| Compound | Space group | System | Method | Remark | Result |
|---|---|---|---|---|---|
| SnC | P42/mnm | - | SOGGA11 | doubtful | static dielectric constant κ 13.9 |
| CsK4H5 | C2/m | -1% biaxial strain in the (001) plane | TASK | - | computed band-gap energy 5.39 eV |
| Cd2Sn2AsSb3 | C2 | +1.5% uniaxial strain along [100] | HSE06 | - | mean atomic volume 33.3 Å³ per atom |
| IrPtSn4 | P4/mmm | - | SCAN | - | computed band-gap energy 0.00 eV |
| Zr4AgGa | I422 | - | PBEsol | - | lowest zone-center optical phonon frequency (negative if imaginary) 96.41 1/cm; phonon-limited basal-plane resistivity at 300 K 145.6 micro-ohm cm; phonon-limited resistivity along the c axis at 300 K 58.38 micro-ohm cm; λ_e-ph 0.568; electron mean free path at 300 K 2.430 nm |
| CsH2I | Pmmn | +2.4% biaxial strain in the (001) plane, other dimensions held | r2SCAN | - | mean distance to the closest neighbouring atom 1.993 Å; minimum distance from Cs to its nearest neighbors 3.332 Å; first-shell Cs bond distance (max.) 4.230 Å |
| Ba4N2HBr | R-3m | +1.5% biaxial strain in the (0001) plane, other dimensions held | PET-OMat-S (machine-learned potential) | - | strain energy 3.121 meV/atom; average in-plane normal stress (+ tensile, − compressive) 1.194 GPa |
| cubic double perovskite Sr2MnTeO6 | - | - | PBEsol | not the ground state | shear modulus (VRH average) 60.51 GPa; VRH-averaged elastic modulus E 158.7 GPa; elastic stiffness coefficient c11 201.4 GPa; elastic stiffness coefficient c12 109.8 GPa; elastic stiffness coefficient c44 72.93 GPa; highest zone-center phonon frequency of the computed cell 609.8 1/cm |
| Sr6Ca2N4Se | R3m | - | PET-OMat-S (machine-learned potential) | - | mean atomic volume 27.1 Å³ per atom |
| Mg3GeO | Pm-3m | - | r2SCAN | - | lattice parameter along the a axis 4.199 Å; theoretical density 3.623 g/cm3; mean distance to the closest neighbouring atom 2.273 Å |
| ZnS | P3m1 | +2.4% biaxial strain in the (0001) plane | r2SCAN | - | perpendicular strain ε_⊥ along the (0001) normal -1.407 % |
| YCu4Zn2 | I4/mmm | - | WC | - | average DOS within approximately ±0.2 eV of the Fermi level 0.470 states/eV per atom |